diamond cubic Si (#227), N–Al defect pair (N(Si)–Al(Si)), charge -1, spin 1/2, about Cs symmetry, nucleus: Si with 4 Si at 2.36 Å, 5.87 Å from the atom with the most spin
functional: HSE
spin-up minus spin-down electron count in the atom's Voronoi cell: 0.017 electrons
s-projected spin magnetization within the atom's PAW sphere: 0.002 electrons
integrated p spin density inside the atomic PAW sphere: 0.005 electrons